Within PET-OMAD-S (machine-learned potential), Ca₂Rh₃As in R3̄m (+1% biaxial strain in the (0001) plane) is found to have an energy relative to the unstrained cell of 2.284 meV/atom and a mean in-plane stress, positive in tension of 2.093 GPa. Within DFT (PBEsol), CdHgZnTe3 in Cm is found to have an elastic Debye temperature of 168.0 K. Within r²SCAN+rVV10, NiSn₂ in I4/mcm is found to have a density of states within about 0.4 eV of the Fermi level of 0.423 states/eV per atom. Within DFT-LDA, Mg₅ZnO₆ in P6̄m2 (at 8 GPa) is found to have a volume of 10 Å³ per atom.